First-principles data

Calculations on CuAu-ordered Ga₂SbAs with optB88-vdW yield a V/N of 27.3 Å³ per atom.